DFT results

Hf2Zr2N3 (space group P-1, #2), neutral N vacancy (next to 2 Hf and 4 Zr), vs. pure elements, 28 atoms/cell
functional: PBEsol
energy of formation: 3.9 eV

Ru4Ni (space group Immm, #71), (001)-oriented surface, 6.5-Å-thick slab
functional: r2SCAN
vacuum work function: 4.2 eV

La4PdAg3 (space group P4/mmm, #123), (110)-oriented surface, 13.2-Å-thick slab
functional: HSE06
vacuum work function: 2.8 eV

Rb2Se5 (space group C2/m, #12), (010)-oriented surface, 8.5-Å-thick slab
functional: r2SCAN
E_vac − E_VBM: 4.4 eV

rhodium(III) bromide, substitutional Te impurity at the Br site in a sheet, on 1 of 24 sublattice sites
functional: r2SCAN+D3(BJ)-ATM
remark: doubtful
EA: 5.3 eV

Zr3Co2Au (space group P4/mmm, #123), neutral antisite Zr on the Co sublattice, supercell size: 24 atoms
functional: PBEsol
average DOS within approximately ±0.4 eV of the Fermi level: 1.063 states/eV per atom
total spin moment m_s of the cell: 0.052 μ_B
largest local spin magnetic moment μ_spin: 0.022 μ_B
spin polarization around the Fermi energy: -0.02 %

Sr3MgIn (space group Cmcm, #63), (001)-oriented surface, 8.7-Å-thick slab
functional: HSE06
remark: doubtful: it includes the strain energy of another functional's geometry
specific surface energy: 0.5 J/m²

In3AlN3As (space group P3m1, #156), neutral antisite As on the In sublattice (site 2 of 3), vs. pure elements, 32 atoms/cell
functional: r2SCAN+SOC
energy of formation: 2.8 eV

Ba2SrIn (space group P4mm, #99), neutral antisite Ba on the In sublattice, supercell size: 32 atoms
functional: r2SCAN
average DOS within approximately ±0.4 eV of the Fermi level: 1.151 states/eV per atom

CaV2O5 (space group Pmmn), Mn substituting for V, 1 in 8
functional: SOGGA11
total spin moment m_s of the cell: 2 μ_B
largest local spin magnetic moment μ_spin: 2.495 μ_B

W2MnB2 (space group P4/mbm, #127)
functional: LDA
remark: not the ground state
average DOS within approximately ±0.4 eV of the Fermi level: 0.623 states/eV per atom
spin polarization around the Fermi energy: 20.28 %
largest local spin magnetic moment μ_spin: 1.627 μ_B

Ca4FeO5 (space group I4/m)
functional: PBEsol+U
remark: doubtful: the run may have ended in a false, metastable or unconverged electronic or spin state
calculated band gap E_g: 0.0 eV

AuBiO2 (space group P21/m, #11), (001)-oriented surface, 11.8-Å-thick slab
functional: HSE06
calculated direct band gap: 2.977 eV

Y2ZnMnO6 (space group C2/m), neutral Zn vacancy, 40-atom cell, from the pure elements
functional: HSE06
remark: doubtful: it includes the strain energy of another functional's geometry
energy of formation: 6.9 eV

Sc3In2Al3N8 (space group P2/m, #10), neutral N self-interstitial, vs. pure elements, 32 atoms/cell
functional: HSE06
remark: doubtful: it includes the strain energy of another functional's geometry
energy of formation: 4.0 eV

IrCoAl2, (110)-oriented slab, approx. thickness 10 Å, Ge instead of the outermost Al
functional: LDA
average DOS within approximately ±0.2 eV of the Fermi level: 0.422 states/eV per atom